At the HLE17 level, a neutral H vacancy (VH) (1-fold site) in tetragonal K$_{3}$PdH$_{5}$ (P4/mbm) (36 atoms/cell) shows a total spin moment m$_{s}$ of the cell of 1 Bohr magnetons and a highest spin magnetic moment among all atomic sites of 0.359 Bohr magnetons.
According to DFT-r2SCAN, Nb incorporated on the Mo sublattice (NbMo) in tetragonal WMoSn (I4/mmm) (1 in every 10 substituted) has a lattice parameter a of 3.203 angstrom, a lattice parameter c of 22.00 angstrom, an average distance from the impurity site to the 13 nearest atoms of 2.960 angstrom and a relative variation of the volume per atom of 0.576 %.
According to DFT-PBEsol, hexagonal CePdP (P6$_{3}$/mmc) has a lattice parameter a of 4.148 angstrom, a lattice parameter c of 7.756 angstrom, a mass density of 7.974 g/cm3, a nearest-neighbor distance averaged over all atoms of 2.624 angstrom and a shortest interatomic distance of 2.395 angstrom. In the lab, it shows a = 4.248, c = 7.799 Å (Ni2In type).
At the PET-OMat-S+D3(BJ) (machine-learned potential) level, triclinic MgCd$_{3}$HgSeTe$_{4}$ (P1) shows a bulk elastic modulus of 41 GPa.
At the DFT-r2SCAN level, Te incorporated on the As sublattice (TeAs) (site 2 of 4) in orthorhombic Ga$_{3}$Al$_{4}$As$_{7}$ (Imm2) (1 in every 14 substituted) shows a lattice parameter a of 4.078 angstrom, a lattice parameter b of 28.25 angstrom, a lattice parameter c of 5.684 angstrom, an average distance from the impurity site to the 4 nearest atoms of 2.693 angstrom and a relative variation of the volume per atom of 2.444 %.
According to DFT-PBEsol, Zn substituting for Ag in ScAg2In (Fm-3m) (1 in 16) has a substitution energy of 0.0 eV.
At the PBEsol+DMFT level, CaRuBi2O8 (P2/m) shows a largest long-lived d-shell local moment in the paramagnetic state of 1.635 Bohr magnetons and a largest instantaneous d-shell magnetic moment of 2.185 Bohr magnetons.
At the WC level, tetragonal Cs$_{2}$RhF$_{4}$Cl$_{2}$ (I4/mmm) shows a total magnetic moment per atom of 0.1 μ_B/atom.
According to LAK, Na incorporated on the Cu sublattice (NaCu) in 2H-CuAlO$_{2}$ (doped with 25% sodium) has a calculated widest DOS gap near the Fermi level E$_{F}$ of 2.369 eV and a calculated energy of the lowest unoccupied state relative to the highest occupied state of 2.369 eV.
At the HSE06+D3(BJ) level, a neutral O vacancy (VO) in monoclinic BaP$_{2}$O$_{4}$H$_{4}$ (P2/c) (supercell size: 44 atoms, reference: pure elements) (remark: doubtful: it includes the strain energy of another functional's geometry) shows a defect formation enthalpy ΔH$_{f}$ of 4.5 eV.
According to DFT-PBEsol, the (101) surface of Sc2Ge (P4/nmm) (10.6 Å film) has an E$_{surf}$ of 1.6 J/m².
At the BEEF-vdW level, the hexagonal La$_{3}$RhNi$_{2}$Sn$_{3}$ (10-10) surface (P-62m) (thickness t = 19.2 Å) (remark: doubtful: it includes the strain energy of another functional's geometry) shows an E$_{surf}$ of 1.1 J/m².